## diffusion of the pair of substitutional Si and a vacancy on Ta sites along the (11-22) twin boundary in WC-type TaN
RPBE results
remark: not checked against measurements; not relaxed in its magnetic state
segregation energy from the same defect in bulk TaN (negative if bound): -3.31 eV